DFT results

When GeC₂O₆ in C222, no. 21 is calculated with DFT (PBE), the calculated density is 3.310 g/cm³, the mean nearest-neighbour distance is 1.430 Å, the cell parameter a is 4.486 Å, the lattice constant b is 8.318 Å, the lattice constant c is 5.180 Å and the average of the 4 shortest interatomic distances from the C site is 1.401 Å.
When 2H-silver (biaxially strained by +1.2% in the (10-10) plane) is calculated with SCC-DFTB (tight binding), the lowest Γ-point phonon frequency excluding acoustic modes (imaginary reported as negative) is 38.52 1/cm.
When Pt2PdNiGe4 in Pm (-3% uniaxial strain along [001]) is calculated with DFT (PBEsol), the cell parameter a is 5.661 Å, the lattice constant b is 3.669 Å, the lattice constant c is 5.868 Å, the calculated density is 11.52 g/cm³, the mean nearest-neighbour distance is 2.440 Å and the shortest Ge–neighbor distance in the first coordination shell is 2.401 Å.
We ran PET-MAD-S 1.6 (machine-learned potential) on ordered Sn₀.₅Ge₀.₂₅Si₀.₂₅ in P3m1, no. 156 and found that its elastic stiffness c44 is 23.74 GPa.
We ran DFT (PBEsol) on RhHfGe in P-62m, no. 189 ((0001)-plane biaxial strain: +2.25%, cell clamped out of plane) and found that its density of electronic states g(E) within roughly 0.2 eV on either side of the Fermi level is 0.731 states/eV per atom, its strain energy per atom is 19.60 meV/atom and its average of the two in-plane principal stresses (tension taken as positive) is 8.511 GPa.
Experiment gives NiAl3 (Pnma) a Young's modulus of 143 GPa. We ran EAM (force field) on NiAl₃ in Pm-3m, no. 221 and found that its G_VRH is 41.26 GPa, its Hill Young's modulus E_H is 108.6 GPa, its elastic stiffness c11 is 138.2 GPa, its elastic stiffness c12 is 78.55 GPa, its elastic stiffness c44 is 51.29 GPa and its ν (Hill average) is 0.316.
Experimentally, unstrained AlSb (zincblende, F-43m) has a smallest direct gap of 2.3 eV (295 K, critical point E0, electroreflectance). We ran DFT (PBEsol) on AlSb in F-43m (+3% biaxial strain in the (111) plane) and found that its calculated smallest valence-to-conduction band gap at the same k-point is 0.868 eV.
When B20 nickel monosilicide in P2₁3, no. 198 (-4.5% strain along [111], no Poisson relaxation) is calculated with DFT (PBE), the strain energy per atom is 21.94 meV/atom and the uniaxial stress (+ tensile, − compressive) is -13.63 GPa.